r²SCAN predicts that TiRuWN3 in Pm has a calculated band gap of 0.00 eV.

GGA-PBE gives Hf2ZrNbS8 in P-42m (at 5 GPa) (remark: doubtful) a density of states within about 0.4 eV of the Fermi level of 0.355 states/eV per atom.

rev-vdW-DF2 gives Mo4STe7 in Pm (+3.6% shear strain between [100] and [001]) a mean distance to the nearest neighbour of 2.649 Å, a shortest distance from Te to its first shell of neighbours of 2.715 Å and a longest distance from Te to its first shell of neighbours of 2.760 Å.

WC predicts that MoC in P6_3/mmc has a density of states within about 0.4 eV of the Fermi level of 0.373 states/eV per atom.

GGA-PBEsol predicts that MgRuO3 in C2/c has a net magnetic moment of 0.39 μB per atom.

DFT-LDA gives a free-standing 2D crystal of InTe (remark: doubtful: it includes the strain energy of another functional's geometry) a formation energy of -0.21 eV per atom.

PBE+D3 gives In2GeSiO7 in Cm (-3% biaxial strain in the (001) plane, other dimensions held) a hole mass (harmonic mean over directions) of 1.964 m_e.

revPBE gives Co3NiSi8 in Cmmm (+4.5% uniaxial strain along [100]) a density of states within about 0.4 eV of the Fermi level of 0.287 states/eV per atom.

GGA-PBEsol predicts that Mo in P6_3/mmc has a density of states within about 0.2 eV of the Fermi level of 1.283 states/eV per atom, a mean Fermi velocity of 5.257 10⁵ m/s and an energy relative to the bcc structure of 448.9 meV/atom.

When unstrained ZrN (Fm-3m) is measured, the density is 7.35 g/cm³ (theoretical full density). GGA-PBEsol gives ZrN in P6_3/mmc (-1.5% biaxial strain in the (0001) plane) a lattice constant a of 3.118 Å, a lattice constant c of 5.484 Å, a density of 7.571 g/cm³, a mean distance to the nearest neighbour of 2.263 Å, a shortest distance from N to its first shell of neighbours of 2.263 Å and a longest distance from N to its first shell of neighbours of 2.263 Å.

PET-OMat-S (machine-learned potential) gives ZrSiGe2 in Amm2 (remark: without LO-TO splitting) a highest zone-center phonon frequency of 328 cm⁻¹.

revTPSS gives TiSiC2 in P3m1 (remark: doubtful) a mean electron effective mass of 1.01 electron masses.

GGA-PBEsol predicts that Ag3In3Sn2 in Pm has a density of 8.232 g/cm³, a mean distance to the nearest neighbour of 2.807 Å, a lattice constant a of 5.600 Å, a lattice constant b of 4.477 Å, a lattice constant c of 7.289 Å and a β of the conventional cell of 91.74 °.

PBE+D3 predicts that SiGe5N8 in Pm (+2.4% biaxial strain in the (001) plane) has a calculated smallest direct gap of 2.121 eV.

r2SCAN+rVV10 predicts that TaVMoO8 in Cm (-1% uniaxial strain along [001]) has a mean electron effective mass of 1.21 electron masses.

GGA-PBE gives a sheet of SnBiSbTe4 a lattice constant a of 4.411 Å, a mean distance to the nearest neighbour of 3.106 Å and a height between the outermost atoms of 11.23 Å.